## Mg replacing Si at the coincidence-lattice interface between Si-terminated CoSi2(111) and β-Si3N4(0001), areal solute density 1/0.49 nm⁻², commensurate 4:1 surface cells, θ = 0°, ε(Si3N4) = -1.2%, -1.2%
r²SCAN results
remark: not checked against measurements; an idealized interface, with no sites tried inside the Si3N4; depends on the coverage, as the cell is narrow; the fracture surfaces are metastable; includes a transfer of charge that parted faces wouldn't have
surface segregation energy from a substitutional site in bulk CoSi2 to the Si3N4 fracture surface (negative if favorable): -1.54 eV